First-principles data

We ran PBEsol on HfGeO4 (P4/mmm) and found that its formation energy is -2.28 eV/atom.
We ran r2SCAN on delta-hafnium nitride (remark: doubtful: the pseudopotential, basis or grid may have caused an error) and found that its formation energy is -1.99 eV/atom. In experiments on it, the formation enthalpy is -88.24 kcal/mol (cubic).